We ran optB88-vdW on Si2CGe(11-20) surface in P3m1, trigonal (thickness t = 6.9 Å) and found that its electron affinity is 4.49 eV.
We ran HSE06@PBE on Ge3Si(11-20) surface in R3m, rhombohedral (11.8 Å layer with hydrogen surface passivation) and found that its electron affinity is 3.19 eV.